Relaxed structures from a DFT study of a Ge vacancy near the interface of SiO2 on Si0.5Ge0.5(001) strained to Si

They can include metastable forms and reference structures, such as a clean host or a free molecule. Learned potentials proposed many of the starting structures, and made any amorphous part.

A periodic cell (Ge43H6O69Si89), relaxed in HSE06:
207
Lattice="10.8886 0 0 0 10.8886 0 0.5626 0.159 30.5215" pbc="T T T"
O 2.873 8.153 0.159
O 8.38 2.67 0.28
Si 4.409 4.161 0.634
Si 1.702 7.078 0.601
Si 1.321 1.219 0.72
Si 3.941 9.314 0.65
Si 7.286 1.54 0.775
Si 7.506 7.34 0.804
Si 9.141 9.098 0.758
Si 9.448 3.781 0.866
Si 2.816 5.4 1.88
Si 8.319 5.486 2.037
Ge 0.138 8.223 1.97
Ge 5.622 8.229 1.976
Si 2.804 10.86 2.025
Ge 5.72 2.8 2.052
Si 8.277 10.813 2.124
Ge 0.115 2.624 2.188
Ge 4.199 6.765 3.334
Ge 4.216 1.393 3.36
Si 1.554 4.08 3.396
Si 1.479 9.54 3.444
Si 7.019 4.144 3.495
Ge 9.725 6.789 3.453
Si 6.883 9.561 3.507
Ge 9.621 1.251 3.564
Si 2.892 2.763 4.801
Ge 5.554 5.427 4.843
Si 2.853 8.172 4.762
Si 8.31 8.194 4.805
Ge 5.53 0.035 4.882
Si 8.324 2.74 4.869
Ge 0.204 5.389 4.859
Ge 0.144 10.802 4.943
Ge 1.549 1.38 6.235
Si 9.7 4.036 6.234
Ge 6.975 6.821 6.22
Si 4.123 9.543 6.197
Ge 6.964 1.396 6.294
Si 4.193 4.081 6.251
Ge 1.568 6.811 6.262
Si 9.607 9.485 6.288
Si 8.339 5.377 7.56
Ge 5.539 8.241 7.57
Ge 0.17 2.728 7.693
Ge 5.583 2.802 7.696
Si 2.889 5.412 7.675
Ge 11.012 8.17 7.677
Si 8.288 10.841 7.679
Si 2.828 10.864 7.654
Ge 4.18 1.37 9.042
Si 7.031 4.148 9.048
Ge 9.592 6.742 9.035
Ge 4.249 6.832 9.05
Si 6.911 9.496 9.04
Ge 9.628 1.341 9.092
Si 1.556 4.08 9.082
Si 1.505 9.521 9.071
Ge 5.996 5.82 10.444
Si 7.928 7.833 10.378
Ge 5.556 10.868 10.449
Si 2.975 2.832 10.481
Si 8.292 2.775 10.48
Ge 11.013 5.39 10.461
Si 2.876 8.197 10.457
Ge 10.935 10.748 10.503
Ge 1.573 1.342 11.819
Si 4.428 4.282 11.819
Ge 1.541 6.779 11.849
Si 9.385 9.273 11.771
Ge 6.91 1.397 11.876
Si 9.55 4.178 11.892
Si 4.296 9.442 11.865
Ge 5.851 7.975 13.148
Ge 11.037 2.754 13.248
Si 2.967 5.437 13.232
Ge 10.908 8.096 13.191
Si 8.189 10.745 13.152
Si 8.147 5.593 13.302
Si 2.915 10.832 13.312
Ge 5.578 2.841 13.351
Ge 9.604 1.211 14.447
Si 1.446 9.43 14.519
Si 1.623 4.073 14.599
Ge 4.31 6.858 14.628
Si 6.908 9.486 14.665
Ge 4.181 1.401 14.783
Si 7.023 4.163 14.755
Ge 9.614 6.771 14.768
Si 10.935 10.711 15.84
Si 8.391 2.634 15.916
Si 2.804 8.169 15.944
Ge 11.148 5.364 16.043
Si 8.27 8.239 16.108
Ge 5.613 10.876 16.148
Si 3.025 2.99 16.196
Ge 5.812 5.697 16.16
O 1.07 0.869 16.567
Si 10.087 3.592 17.192
Si 3.966 9.61 17.344
Si 7.324 1.166 17.39
Si 4.219 4.588 17.372
Si 1.827 6.57 17.369
Si 9.44 9.757 17.366
Si 0.804 1.994 17.7
O 2.297 2.641 17.676
Ge 6.939 7.185 17.793
O 3.048 5.618 17.905
O 8.424 10.943 17.899
H 3.057 10.56 18.039
H 9.625 4.017 18.524
O 6.812 2.028 18.676
O 4.995 3.959 18.657
O 1.098 7.208 18.675
O 10.008 8.972 18.69
Si 5.325 8.562 18.888
O 11.227 1.226 19.043
Si 6.325 3.401 19.375
O 7.542 4.482 19.414
Si 10.644 7.674 19.429
O 9.6 6.423 19.463
Si 8.022 6.028 19.66
O 5.916 9.859 19.724
O 4.743 7.544 20.043
Si 10.949 1.246 20.629
O 5.88 3.078 20.878
O 11.07 8.144 20.915
O 9.364 1.194 21.006
O 0.704 2.61 21.173
Si 5.653 10.409 21.227
O 0.726 10.782 21.236
O 4.657 0.785 21.308
O 7.776 6.313 21.253
O 3.288 2.983 21.512
Si 4.737 2.342 21.74
Si 4.582 7.676 21.652
O 7.065 10.893 21.816
O 1.615 4.971 21.92
Si 10.955 9.443 21.869
O 3.063 7.274 22.021
Si 8.615 0.255 22.106
Si 1.813 3.353 22.069
O 4.963 9.2 22.063
O 9.376 9.718 22.115
O 5.552 6.681 22.464
Si 7.042 6.112 22.687
Si 2.347 6.081 22.84
O 6.999 4.558 23.153
O 5.23 2.53 23.27
O 0.796 9.165 23.272
O 8.742 0.946 23.552
O 1.558 2.818 23.567
O 3.486 5.257 23.637
O 1.349 6.702 23.939
O 7.736 6.96 23.88
Si 6.219 3.5 24.108
H 1.989 3.235 24.317
Si 0.679 8.076 24.454
O 10.036 7.766 24.774
O 7.225 2.561 24.947
Si 8.109 1.209 25.003
O 5.346 4.348 25.175
Si 3.935 5.117 25.169
Si 8.604 7.228 25.217
O 7.207 10.812 25.445
O 2.757 4.215 25.83
O 4.069 6.569 25.843
O 1.384 8.639 25.773
O 9.344 1.452 26.015
O 8.759 5.829 26.034
O 7.965 8.372 26.178
O 5.452 8.834 26.221
Si 6.893 9.561 26.433
H 2.834 10.619 26.387
O 0.789 2.675 26.678
Si 4.561 7.666 26.924
Si 2.155 9.443 26.941
Si 10.179 2.233 27.146
Si 2.059 3.561 27.131
O 9.393 3.616 27.491
Si 9.004 5.195 27.503
O 3.263 8.405 27.552
O 3.159 2.629 27.85
O 5.332 4.162 27.933
O 6.917 10.177 27.938
O 5.43 6.845 28.027
O 1.641 4.758 28.117
O 1.095 9.941 28.061
O 10.218 6.032 28.205
O 5.406 1.465 28.287
O 7.635 5.371 28.337
O 10.36 1.173 28.365
Si 4.603 2.841 28.537
Si 6.052 5.463 28.603
Si 6.178 0.238 29.019
Si 0.605 5.531 29.077
Si 11.028 10.758 29.076
O 9.922 9.745 29.704
O 1.435 6.715 29.796
H 7.764 7.247 29.902
O 5.122 10.224 29.854
O 7.271 0.917 29.987
O 4.435 3.163 30.116
O 10.916 4.49 30.154
O 5.781 5.398 30.205
H 2.497 2.268 30.26
O 0.963 0.336 30.38

A periodic cell (Ge43H6O69Si89, charge -1, net moment 1 μB), relaxed in HSE06:
207
Lattice="10.8886 0 0 0 10.8886 0 0.5626 0.159 30.5215" pbc="T T T"
O 2.871 8.152 0.155
O 8.374 2.669 0.279
Si 4.408 4.157 0.644
Si 1.702 7.078 0.611
Si 1.324 1.223 0.725
Si 3.941 9.311 0.655
Si 7.283 1.54 0.786
Si 7.509 7.345 0.8
Si 9.145 9.102 0.766
Si 9.441 3.78 0.871
Si 2.815 5.398 1.889
Si 8.314 5.491 2.035
Ge 0.14 8.222 1.982
Ge 5.624 8.225 1.976
Si 2.805 10.859 2.028
Ge 5.716 2.796 2.064
Si 8.279 10.816 2.134
Ge 0.111 2.624 2.19
Ge 4.203 6.764 3.341
Ge 4.212 1.385 3.374
Si 1.545 4.079 3.405
Si 7.015 4.153 3.498
Ge 9.718 6.79 3.46
Si 1.485 9.541 3.453
Si 6.883 9.556 3.511
Ge 9.619 1.258 3.576
Si 2.887 2.761 4.807
Si 2.861 8.171 4.771
Si 8.307 8.192 4.819
Si 8.32 2.756 4.873
Ge 0.193 5.391 4.87
Ge 5.554 5.43 4.859
Ge 0.144 10.804 4.949
Ge 5.532 10.91 4.891
Ge 1.547 1.38 6.246
Ge 6.973 6.824 6.244
Si 4.14 9.523 6.221
Ge 6.962 1.401 6.285
Si 4.185 4.076 6.259
Si 9.679 4.054 6.259
Ge 1.568 6.812 6.262
Si 9.611 9.487 6.297
Si 8.316 5.385 7.609
Ge 5.549 8.226 7.625
Ge 0.16 2.736 7.694
Ge 5.584 2.793 7.694
Si 2.886 5.419 7.68
Ge 11.014 8.163 7.684
Si 2.834 10.854 7.654
Si 8.288 10.857 7.672
Ge 4.175 1.364 9.042
Ge 9.63 1.347 9.098
Si 1.547 4.083 9.082
Si 6.969 4.155 9.079
Ge 4.269 6.773 9.09
Ge 9.576 6.779 9.062
Si 1.513 9.519 9.073
Si 6.954 9.51 9.054
Ge 5.566 10.868 10.444
Si 2.947 2.808 10.48
Si 8.276 2.782 10.471
Ge 11.003 5.401 10.456
Si 7.984 7.92 10.457
Si 2.887 8.181 10.45
Ge 10.968 10.775 10.508
Ge 5.968 5.773 10.58
Si 9.439 9.334 11.745
Ge 1.577 1.344 11.816
Si 4.377 4.226 11.784
Ge 1.541 6.778 11.85
Ge 6.909 1.4 11.88
Si 9.524 4.199 11.883
Si 4.32 9.42 11.853
Ge 5.914 7.936 13.113
Si 8.209 10.757 13.144
Ge 11.028 2.768 13.231
Si 2.962 5.413 13.218
Ge 10.912 8.112 13.179
Ge 5.553 2.836 13.341
Si 8.09 5.636 13.272
Si 2.928 10.822 13.3
Ge 9.607 1.225 14.447
Si 1.456 9.427 14.515
Si 1.612 4.077 14.597
Ge 4.324 6.85 14.588
Si 6.918 9.483 14.644
Si 7.012 4.167 14.731
Ge 9.601 6.775 14.74
Ge 4.182 1.392 14.782
Si 10.941 10.714 15.828
Si 8.382 2.645 15.905
Si 2.819 8.155 15.922
Ge 11.134 5.375 16.03
Ge 5.802 5.691 16.144
Si 8.276 8.245 16.096
Ge 5.622 10.868 16.135
Si 3.017 2.985 16.186
O 1.07 0.865 16.577
Si 10.078 3.603 17.183
Si 3.976 9.596 17.328
Si 7.326 1.168 17.377
Si 4.211 4.587 17.36
Si 1.826 6.569 17.352
Si 9.442 9.762 17.352
Si 0.797 2.005 17.69
O 2.29 2.648 17.675
Ge 6.939 7.182 17.771
O 3.039 5.612 17.904
O 8.433 10.953 17.895
H 3.063 10.542 18.027
H 9.63 4.015 18.526
O 6.812 2.026 18.672
O 4.988 3.958 18.652
O 1.101 7.212 18.664
O 10.009 8.981 18.686
Si 5.331 8.555 18.875
O 11.223 1.244 19.044
Si 6.322 3.402 19.36
O 7.537 4.484 19.414
Si 10.645 7.677 19.411
O 9.599 6.427 19.461
Si 8.017 6.033 19.643
O 5.922 9.849 19.724
O 4.752 7.54 20.042
Si 10.942 1.251 20.624
O 5.877 3.079 20.868
O 11.073 8.143 20.904
O 9.357 1.195 21.006
O 0.692 2.609 21.189
O 7.774 6.314 21.244
Si 5.652 10.405 21.219
O 0.719 10.785 21.231
O 4.657 0.782 21.301
O 3.284 2.977 21.512
Si 4.586 7.675 21.646
Si 4.738 2.34 21.728
O 7.059 10.891 21.821
O 1.616 4.969 21.921
Si 10.952 9.441 21.854
O 3.067 7.272 22.019
Si 8.611 0.25 22.1
Si 1.811 3.35 22.071
O 4.959 9.2 22.062
O 9.372 9.713 22.106
O 5.554 6.685 22.47
Si 7.046 6.114 22.677
Si 2.349 6.081 22.836
O 7 4.56 23.149
O 5.23 2.53 23.26
O 0.79 9.165 23.261
O 8.745 0.934 23.55
O 1.562 2.822 23.574
O 3.485 5.256 23.637
O 1.348 6.703 23.933
O 7.744 6.958 23.874
Si 6.219 3.499 24.098
H 1.996 3.247 24.318
Si 0.68 8.079 24.445
O 10.04 7.769 24.778
O 7.227 2.558 24.936
Si 8.111 1.207 24.999
O 5.346 4.341 25.17
Si 3.938 5.117 25.168
Si 8.606 7.227 25.214
O 7.209 10.813 25.449
O 2.757 4.222 25.835
O 4.08 6.57 25.838
O 1.394 8.648 25.759
O 9.349 1.457 26.006
O 8.761 5.83 26.032
O 7.963 8.372 26.173
O 5.452 8.836 26.228
Si 6.895 9.562 26.439
H 2.844 10.616 26.394
O 0.792 2.678 26.679
Si 4.564 7.664 26.928
Si 2.156 9.441 26.94
Si 10.181 2.234 27.144
Si 2.062 3.563 27.136
O 9.392 3.616 27.484
Si 9.008 5.197 27.502
O 3.26 8.396 27.548
O 3.167 2.628 27.844
O 5.339 4.16 27.931
O 6.923 10.178 27.941
O 5.432 6.841 28.028
O 1.645 4.756 28.125
O 1.088 9.937 28.05
O 10.226 6.032 28.197
O 5.409 1.462 28.285
O 7.638 5.372 28.334
O 10.359 1.17 28.357
Si 4.608 2.839 28.539
Si 6.055 5.459 28.609
Si 6.178 0.235 29.026
Si 0.605 5.53 29.084
Si 11.03 10.758 29.076
O 9.926 9.749 29.707
O 1.434 6.714 29.801
O 5.118 10.219 29.849
H 7.774 7.262 29.892
O 7.268 0.918 29.992
O 4.439 3.164 30.113
O 10.902 4.486 30.147
O 5.784 5.392 30.207
H 2.499 2.276 30.267
O 0.979 0.342 30.364

A periodic cell (Ge43H6O69Si89, charge -2), relaxed in HSE06:
207
Lattice="10.8886 0 0 0 10.8886 0 0.5626 0.159 30.5215" pbc="T T T"
O 2.855 8.151 0.157
O 8.359 2.665 0.281
Si 1.689 7.075 0.626
Si 1.316 1.226 0.744
Si 4.4 4.154 0.662
Si 3.926 9.308 0.665
Si 7.27 1.538 0.8
Si 7.497 7.347 0.81
Si 9.137 9.105 0.78
Si 9.428 3.775 0.879
Si 2.802 5.396 1.904
Si 8.304 5.491 2.042
Ge 0.128 8.219 1.999
Ge 5.606 8.22 1.988
Si 2.792 10.856 2.043
Ge 5.704 2.792 2.084
Si 8.266 10.816 2.149
Ge 0.091 2.619 2.206
Ge 4.199 1.379 3.395
Si 1.527 4.079 3.421
Ge 4.179 6.768 3.364
Si 7.001 4.161 3.511
Ge 9.704 6.786 3.477
Si 1.469 9.542 3.473
Si 6.87 9.549 3.52
Ge 9.597 1.264 3.601
Si 2.872 2.764 4.82
Si 2.831 8.169 4.806
Si 8.289 8.187 4.836
Si 8.3 2.77 4.896
Ge 0.178 5.392 4.895
Ge 5.541 5.439 4.877
Ge 5.519 10.895 4.907
Ge 0.124 10.802 4.969
Si 4.131 9.508 6.249
Ge 1.53 1.384 6.257
Ge 6.943 1.4 6.289
Si 4.164 4.09 6.271
Si 9.654 4.073 6.293
Ge 1.529 6.817 6.312
Ge 6.957 6.829 6.276
Si 9.591 9.479 6.318
Ge 0.147 2.747 7.705
Ge 5.563 2.79 7.688
Si 2.886 5.439 7.712
Si 8.284 5.394 7.663
Ge 5.54 8.222 7.676
Si 2.812 10.847 7.658
Si 8.273 10.865 7.678
Ge 10.939 8.142 7.752
Ge 4.135 1.387 9.028
Ge 9.633 1.335 9.101
Si 1.52 4.108 9.092
Si 6.937 4.122 9.1
Si 1.499 9.504 9.079
Si 6.941 9.547 9.084
Ge 4.3 6.742 9.159
Ge 9.458 6.804 9.189
Ge 5.532 10.921 10.431
Si 2.909 2.808 10.478
Si 8.287 2.767 10.468
Ge 10.971 5.411 10.482
Si 2.892 8.185 10.454
Ge 10.983 10.785 10.514
Si 7.859 8.018 10.628
Ge 5.991 5.687 10.676
Ge 1.574 1.348 11.827
Si 4.357 4.178 11.775
Ge 1.54 6.786 11.85
Si 9.456 9.386 11.759
Si 4.292 9.483 11.843
Ge 6.911 1.405 11.882
Si 9.545 4.149 11.907
Ge 6.034 8.099 12.917
Ge 11.061 2.772 13.234
Si 2.993 5.427 13.197
Si 8.033 5.544 13.18
Ge 10.898 8.11 13.178
Si 8.238 10.801 13.166
Si 2.908 10.83 13.293
Ge 5.549 2.82 13.351
Ge 4.453 6.905 14.439
Ge 9.648 1.243 14.468
Si 1.463 9.41 14.511
Si 1.637 4.102 14.591
Si 6.921 9.523 14.631
Si 7.05 4.122 14.726
Ge 9.544 6.724 14.664
Ge 4.175 1.383 14.78
Si 2.89 8.126 15.84
Si 10.961 10.698 15.835
Si 8.4 2.63 15.934
Ge 11.124 5.396 15.994
Si 8.278 8.232 16.045
Ge 5.831 5.707 16.065
Ge 5.625 10.877 16.141
Si 3.033 2.991 16.17
O 1.088 0.837 16.607
Si 10.108 3.613 17.176
Si 4.24 4.609 17.296
Si 1.853 6.571 17.291
Si 3.988 9.564 17.299
Si 9.439 9.738 17.325
Si 7.338 1.152 17.384
Si 0.82 2.011 17.681
O 2.314 2.649 17.666
Ge 6.956 7.171 17.74
O 3.058 5.612 17.867
O 8.426 10.915 17.899
H 3.052 10.479 18.01
H 9.691 4.021 18.532
O 5.046 3.989 18.582
O 1.13 7.227 18.61
O 6.832 2.011 18.692
O 10.01 8.965 18.668
Si 5.347 8.535 18.848
O 0.355 1.279 19.056
Si 6.345 3.412 19.33
O 7.575 4.475 19.418
Si 10.675 7.668 19.371
O 9.633 6.416 19.455
Si 8.044 6.033 19.617
O 5.93 9.836 19.707
O 4.768 7.531 20.034
Si 10.943 1.257 20.625
O 5.853 3.118 20.835
O 11.112 8.139 20.867
O 9.356 1.188 21.004
O 0.674 2.607 21.233
O 7.791 6.321 21.226
Si 5.654 10.404 21.191
O 0.72 10.786 21.226
O 4.672 0.792 21.27
O 3.273 2.967 21.511
Si 4.599 7.678 21.631
Si 4.741 2.349 21.697
Si 10.957 9.428 21.82
O 7.059 10.882 21.813
O 1.619 4.966 21.94
O 3.084 7.264 22.017
O 4.95 9.21 22.045
Si 8.614 0.225 22.082
Si 1.81 3.346 22.088
O 9.372 9.686 22.062
O 5.574 6.704 22.47
Si 7.066 6.124 22.656
Si 2.364 6.081 22.84
O 7.011 4.57 23.136
O 5.242 2.535 23.23
O 0.776 9.153 23.24
O 8.758 0.881 23.548
O 1.583 2.827 23.599
O 3.5 5.254 23.643
O 1.371 6.71 23.942
O 7.773 6.959 23.86
Si 6.231 3.498 24.072
H 2.029 3.255 24.333
Si 0.69 8.086 24.438
O 10.059 7.761 24.804
O 7.245 2.551 24.895
Si 8.118 1.194 24.984
O 5.36 4.324 25.162
Si 3.955 5.105 25.171
Si 8.614 7.228 25.213
O 7.201 10.817 25.458
O 1.413 8.683 25.734
O 2.773 4.215 25.843
O 4.098 6.556 25.845
O 9.352 1.455 25.994
O 8.75 5.832 26.037
O 7.963 8.377 26.163
O 5.451 8.832 26.236
Si 6.892 9.563 26.444
H 2.863 10.626 26.433
O 0.791 2.68 26.677
Si 4.565 7.656 26.935
Si 2.16 9.445 26.945
Si 10.18 2.231 27.137
Si 2.061 3.563 27.141
O 9.386 3.612 27.474
Si 9 5.192 27.505
O 3.252 8.383 27.544
O 3.157 2.626 27.857
O 5.327 4.159 27.936
O 6.915 10.176 27.947
O 5.431 6.839 28.04
O 1.077 9.926 28.047
O 1.636 4.76 28.121
O 10.218 6.025 28.2
O 10.355 1.163 28.346
O 5.401 1.459 28.289
O 7.63 5.359 28.336
Si 4.601 2.836 28.551
Si 6.049 5.453 28.621
Si 6.168 0.232 29.037
Si 0.595 5.523 29.093
Si 11.028 10.757 29.079
O 9.924 9.755 29.717
O 1.421 6.706 29.811
H 7.767 7.268 29.899
O 5.104 10.213 29.851
O 7.255 0.915 30.001
O 4.437 3.161 30.122
O 10.89 4.47 30.144
O 5.777 5.385 30.217
O 0.99 0.355 30.347
H 2.497 2.293 30.304

A periodic cell (Ge43H6O69Si89, charge -3, net moment 1 μB), relaxed in HSE06:
207
Lattice="10.8886 0 0 0 10.8886 0 0.5626 0.159 30.5215" pbc="T T T"
O 2.87 8.15 0.152
O 8.373 2.663 0.277
Si 1.705 7.075 0.631
Si 1.335 1.229 0.742
Si 4.415 4.154 0.665
Si 3.941 9.306 0.668
Si 7.283 1.538 0.804
Si 7.52 7.35 0.801
Si 9.157 9.106 0.783
Si 9.44 3.774 0.882
Si 2.818 5.394 1.905
Si 8.318 5.493 2.039
Ge 0.146 8.22 2.004
Ge 5.63 8.219 1.981
Si 2.808 10.857 2.043
Ge 5.719 2.793 2.087
Ge 0.107 2.617 2.205
Si 8.281 10.815 2.151
Ge 4.214 1.377 3.4
Si 1.543 4.075 3.424
Ge 4.211 6.762 3.356
Si 7.021 4.162 3.511
Ge 9.718 6.784 3.479
Si 1.492 9.54 3.477
Si 6.885 9.548 3.525
Ge 9.616 1.26 3.601
Si 2.89 2.763 4.829
Si 2.872 8.168 4.793
Si 8.303 8.184 4.84
Si 8.319 2.767 4.893
Ge 0.196 5.39 4.898
Ge 5.564 5.435 4.883
Ge 5.539 10.899 4.916
Ge 0.143 10.799 4.972
Ge 1.548 1.381 6.264
Ge 6.965 1.405 6.299
Si 4.191 4.082 6.282
Si 9.666 4.067 6.294
Ge 1.58 6.814 6.287
Ge 6.976 6.825 6.288
Si 4.157 9.503 6.258
Si 9.61 9.476 6.32
Ge 0.158 2.74 7.71
Ge 5.597 2.8 7.713
Si 2.913 5.439 7.713
Si 8.307 5.39 7.672
Ge 11.001 8.139 7.713
Ge 5.564 8.218 7.696
Si 2.837 10.847 7.665
Si 8.278 10.85 7.686
Ge 4.174 1.371 9.043
Ge 9.634 1.328 9.101
Si 1.55 4.094 9.086
Si 6.941 4.163 9.142
Ge 9.537 6.818 9.132
Si 1.509 9.511 9.079
Si 6.992 9.506 9.114
Ge 4.314 6.739 9.18
Ge 5.552 10.875 10.445
Si 2.924 2.792 10.483
Si 8.288 2.763 10.467
Ge 10.996 5.399 10.457
Si 2.89 8.191 10.458
Ge 10.982 10.78 10.523
Si 7.952 7.932 10.596
Ge 6.007 5.746 10.758
Si 9.454 9.364 11.734
Ge 1.573 1.349 11.821
Si 4.344 4.183 11.767
Ge 1.539 6.777 11.847
Ge 6.908 1.396 11.88
Si 9.576 4.128 11.891
Si 4.263 9.483 11.879
Ge 5.923 8.019 12.935
Si 8.098 5.554 13.13
Ge 11.055 2.752 13.223
Si 2.972 5.415 13.21
Ge 10.899 8.111 13.169
Si 8.208 10.759 13.155
Ge 5.538 2.824 13.337
Si 2.889 10.845 13.293
Ge 9.609 1.233 14.446
Ge 4.363 6.929 14.492
Si 1.442 9.422 14.511
Si 1.61 4.095 14.59
Si 6.849 9.488 14.607
Si 7.045 4.157 14.677
Ge 9.55 6.729 14.664
Ge 4.17 1.39 14.782
Si 10.927 10.704 15.819
Si 8.364 2.64 15.903
Si 2.828 8.145 15.891
Ge 11.114 5.399 16.005
Ge 5.804 5.704 16.048
Si 8.244 8.232 16.021
Ge 5.613 10.873 16.14
Si 3.013 2.995 16.166
O 1.058 0.825 16.612
Si 10.074 3.61 17.156
Si 4.227 4.606 17.294
Si 1.834 6.565 17.316
Si 3.967 9.584 17.319
Si 9.411 9.733 17.303
Si 7.321 1.154 17.37
Si 0.79 2.015 17.666
O 2.285 2.651 17.662
Ge 6.932 7.167 17.723
O 3.058 5.62 17.88
O 8.414 10.92 17.893
H 3.06 10.503 18.063
H 9.651 4.002 18.517
O 5.02 3.975 18.59
O 9.993 8.954 18.647
O 6.829 2.011 18.693
O 1.111 7.193 18.654
Si 5.337 8.535 18.843
O 11.222 1.295 19.055
Si 6.327 3.406 19.324
O 7.548 4.477 19.43
Si 10.644 7.663 19.369
O 9.602 6.413 19.464
Si 8.01 6.039 19.607
O 5.931 9.827 19.721
O 4.767 7.53 20.043
Si 10.921 1.264 20.617
O 5.84 3.107 20.836
O 11.069 8.144 20.87
O 9.335 1.196 21.004
O 0.654 2.605 21.246
O 7.764 6.329 21.225
Si 5.643 10.4 21.196
O 0.695 10.792 21.221
O 4.653 0.784 21.278
O 3.258 2.959 21.523
Si 4.592 7.678 21.634
Si 4.729 2.343 21.697
Si 10.934 9.435 21.816
O 7.039 10.892 21.831
O 1.609 4.966 21.933
O 3.072 7.269 22.018
Si 8.597 0.239 22.085
Si 1.795 3.346 22.089
O 4.942 9.209 22.058
O 9.353 9.699 22.081
O 5.556 6.703 22.489
Si 7.051 6.125 22.655
Si 2.35 6.083 22.831
O 7.002 4.569 23.136
O 5.232 2.533 23.232
O 0.769 9.162 23.231
O 8.749 0.905 23.548
O 1.566 2.842 23.607
O 3.482 5.257 23.64
O 1.35 6.711 23.93
O 7.765 6.954 23.862
Si 6.22 3.499 24.07
H 2.022 3.275 24.333
Si 0.682 8.092 24.426
O 10.05 7.78 24.796
O 7.23 2.555 24.906
Si 8.113 1.204 24.987
O 5.349 4.33 25.155
Si 3.946 5.114 25.165
Si 8.611 7.23 25.208
O 7.206 10.819 25.458
O 1.415 8.68 25.721
O 2.767 4.225 25.843
O 4.097 6.566 25.834
O 9.351 1.468 25.992
O 8.767 5.837 26.032
O 7.958 8.374 26.163
O 5.45 8.84 26.237
Si 6.894 9.566 26.446
H 2.867 10.621 26.415
O 0.797 2.682 26.681
Si 4.565 7.66 26.931
Si 2.159 9.445 26.933
Si 10.183 2.236 27.139
Si 2.067 3.566 27.144
O 9.392 3.619 27.473
Si 9.011 5.201 27.504
O 3.249 8.384 27.537
O 3.171 2.63 27.848
O 5.341 4.159 27.927
O 6.925 10.178 27.947
O 5.431 6.838 28.03
O 1.074 9.933 28.026
O 1.645 4.762 28.124
O 10.231 6.031 28.197
O 10.354 1.164 28.342
O 5.411 1.458 28.282
O 7.637 5.372 28.325
Si 4.615 2.838 28.547
Si 6.056 5.456 28.618
Si 6.177 0.234 29.04
Si 0.605 5.527 29.098
Si 11.038 10.761 29.075
O 9.942 9.759 29.716
O 1.433 6.709 29.812
O 5.112 10.214 29.846
H 7.794 7.279 29.887
O 7.266 0.921 29.997
O 4.455 3.164 30.114
O 10.894 4.469 30.137
O 5.788 5.387 30.21
O 1.021 0.363 30.323
H 2.517 2.301 30.307
